Calculated properties

We ran r2SCAN+rVV10 on PbMg3SeTe3 (Pmm2) and found that its orientationally averaged effective hole mass (harmonic average) is 0.722 m₀. When RbIF2 (P63/mmc) is calculated with vdW-DF3-opt1, the orientationally averaged effective hole mass (harmonic average) is 1.346 m₀. When BaCuBiSe3 (P2_1/m) is calculated with DFT-r2SCAN (remark: doubtful), the orientationally averaged effective hole mass (harmonic average) is 1.380 m₀. When Ag2BaGeCl6 (R3) is calculated with WC, the orientationally averaged effective hole mass (harmonic average) is 1.353 m₀. When SrCaCdTeO6 (Cm) is calculated with HLE16 (remark: doubtful), the orientationally averaged effective hole mass (harmonic average) is 3.173 m₀. We ran WC on MgHgO2 (R-3m) and found that its orientationally averaged effective hole mass (harmonic average) is 1.304 m₀. We ran DFT-PBEsol on SrCd2C3N6 (C2/m) and found that its orientationally averaged effective hole mass (harmonic average) is 1.194 m₀, its G_Hill is 20.67 GPa, its VRH Young's modulus is 57.28 GPa, its highest phonon frequency at q = 0 for the cell used in the calculation is 2051 cm^-1, its CdCN2–SrCN2 mixing energy (R-3m endmembers as reference) is 3.212 meV/atom and its Poisson's ratio (Voigt–Reuss–Hill average) is 0.386. When Cd2MgBeS2Se2 (Pm) is calculated with DFT-PBEsol, the orientationally averaged effective hole mass (harmonic average) is 0.437 m₀, the G_Hill is 20.72 GPa, the VRH Young's modulus is 55.66 GPa, the highest phonon frequency at q = 0 for the cell used in the calculation is 532.0 cm^-1, the CdBeSSe–CdMgSSe mixing energy (Pmn21 endmembers as reference) is 18.00 meV/atom and the Poisson's ratio (Voigt–Reuss–Hill average) is 0.343. When CsInS2 (R-3m) is calculated with mTASK, the orientationally averaged effective hole mass (harmonic average) is 0.830 m₀. When MgSnSeO6 (P312) is calculated with PBEsol+D3 (remark: doubtful), the orientationally averaged effective hole mass (harmonic average) is 3.436 m₀. We ran PBEsol+D3(BJ)-ATM on GaAlBN3 (Imm2) and found that its orientationally averaged effective hole mass (harmonic average) is 0.627 m₀, its G_Hill is 146.0 GPa, its VRH Young's modulus is 365.2 GPa, its Poisson's ratio (Voigt–Reuss–Hill average) is 0.250 and its Vickers hardness predicted by an empirical model is 22.05 GPa. We ran DFT-HSE06 on Pb3PtS7Te (R3m) (remark: doubtful) and found that its orientationally averaged effective hole mass (harmonic average) is 0.887 m₀.